Q: What does PBEsol give for NdRu2AsP in I4mm (on the lattice of LaRu2AsP) (remark: doubtful)?
A: The electronic DOS in a window of about ±0.2 eV centered on the Fermi energy is 1.929 states/eV per atom and the spin polarisation in the vicinity of the Fermi level is 73.43 %.

Task: estimate the r²SCAN result for CdTiCl6 in R-3.
Answer: ρ 3.277 g/cm3, average nearest-neighbor distance 2.387 angstrom, length of lattice vector a 6.205 angstrom, lattice parameter c 17.01 angstrom and average of the 6 shortest interatomic distances from the Ti site 2.350 angstrom

Q: What does PBEsol give for MoCo2Ti in I4/mmm (at 2.5 GPa)?
A: The cell volume per atom is 12 A^3/atom.

Task: estimate the r2SCAN+D3(BJ) result for Hf2ZrSnS8 in P1 (at 0.5 GPa).
Answer: hole eff. mass (directional harmonic avg.) 0.755 m_e

Task: estimate the MS-B86bl result for Cs2CaSnO4 in P1.
Answer: calculated bandgap 2.6 eV

Q: What does rev-vdW-DF2 give for MnSnS4 in P2/m (spins alternating (010) planes)?
A: The net spin moment is 0.0 μB per atom.

Q: What does PBEsol give for Sc2NbAs3 in I4/mmm?
A: The enthalpy of formation is -1.0 eV atom⁻¹.

Task: estimate the LDA result for ordered In0.25Al0.75Sb in Fmmm.
Answer: electronic DOS in a window of about ±0.2 eV centered on the Fermi energy 0.562 states/eV per atom

Task: estimate the PBEsol result for SrMnP in P4/nmm (at 4.5 GPa).
Answer: net spin moment 0.5 μB per atom

Task: estimate the r²SCAN result for TaMoCN in P3m1 (-0.5% biaxial strain in the (0001) plane).
Answer: electronic DOS in a window of about ±0.4 eV centered on the Fermi energy 0.361 states/eV per atom, E(ε) − E(0) 1.262 meV/atom and average of the two in-plane principal stresses (tension taken as positive) -3.664 GPa

Q: What does HSE06+D3 give for Ga6TeSe2S3 in P3m1 (+1% uniaxial strain along [1-100])?
A: The avg. transverse strain ε_T is -0.295 %.

Task: estimate the PBEsol result for MgCd2ZnS4 in P-42m (on the lattice of MgCd2ZnSe4).
Answer: G_VRH 21.94 GPa, VRH Young's modulus 53.74 GPa, elastic stiffness constant C11 53.08 GPa, elastic stiffness constant C12 22.38 GPa and elastic stiffness constant C13 22.79 GPa

Q: What does PET-OMAD-S (machine-learned potential) give for Ir7Hg in Fm-3m?
A: The lowest optical phonon frequency at Γ (imaginary shown as negative) is 74.53 cm^-1.

Task: estimate the r2SCAN0 result for Li2Ta2SeTe3 in P3m1.
Answer: cell volume per atom 21 A^3/atom

Q: What does PBE0 give for Pb2SnZr3O9 in P4/mmm?
A: The calculated E_g (direct) is 3.822 eV.

Q: What does HSE06+D3 give for C10H6Br2N2O4 in P-1 (at 1 GPa)?
A: The largest O–ligand distance in the first coordination shell is 1.225 angstrom and the relative volume variation is -7.809 %.

Task: estimate the r²SCAN result for TaNb2Si2 in P4/mbm.
Answer: enthalpy of formation -0.7 eV atom⁻¹

Task: estimate the MACE-MPA-0 (machine-learned potential) result for Ba3Nb2TiO9 in P-3m1.
Answer: K_0 152 GPa

Task: estimate the SCAN result for ZrGeO4 in P-4m2 (remark: doubtful: it includes the strain energy of another functional's geometry).
Answer: enthalpy of formation -2.6 eV atom⁻¹

Q: What does rVV10 give for Sr3As2O4Te2 in R-3m?
A: The enthalpy of formation is -1.7 eV atom⁻¹.

Q: What does PBEsol give for Ti2RuNiP2 in I-42d?
A: The calculated bandgap is 0.5 eV.

Task: estimate the r²SCAN result for KRhCl6 in R-3.
Answer: enthalpy of formation -0.9 eV atom⁻¹

Q: What does r²SCAN give for NaAgI6 in P-1?
A: The Debye temperature from elastic constants is 88.28 K.

Q: What does AM05+SOC give for UWB4 in Cmmm (+3% biaxial strain in the (001) plane, other dimensions held)?
A: The electronic DOS in a window of about ±0.4 eV centered on the Fermi energy is 0.851 states/eV per atom and the maximum absolute site-resolved orbital moment m_orb is 0.843 μ_B.